Computed values

Compound, Space group, Method, Result
RbK₂AmV₂O₈, P3̄m1, r2SCAN, electron density of states mass 8.7 m_e; effective density of conduction states at 300 K 6.4e+20 per cm³; distance to the next conduction band of its spin 0.96 eV; distance to the conduction bottom of the other spin 1.16 eV; hole mass 6.6 m_e; hole density of states mass 13 m_e
Na₂PaU₂Se₆, C2/m, r²SCAN+rVV10 shifted to the HSE06 gap, calculated onset above band gap 0.05 eV; onset of direct absorption at 10 per μm 1.03 eV; direct absorption at 589 nm 10 per μm; efficiency of an ideal solar cell 0.5 μm thick by direct absorption 25.0 %
Ba₂SrZn₂Ge₂, R3̄m, r²SCAN+rVV10, bulk modulus 31 GPa
La₂GeB₂O₈, Pbcn, r2SCAN, "electrons per atom (filled shells, La 5d) 1.1; band centre from the valence band top (filled shells, La 5d) -2.48 eV; electrons per atom (filled shells, La 4f) 0.2; band centre from the valence band top (filled shells, La 4f) -1.52 eV; electrons per atom (filled shells, Ge 4s) 0.6; band centre from the valence band top (filled shells, Ge 4s) -7.08 eV"